Simulation summary

[RPBE] boundary diffusion of Cu in hcp Ru along the (20-21)[1-210] symmetric tilt boundary (remark: the same calculation in r2SCAN missed its lab check): Cu–V pair migration energy along [1-210] (Ru sites) = 1.21 eV, Cu–V pair migration energy along [10-1-4] (Ru sites) = 2.46 eV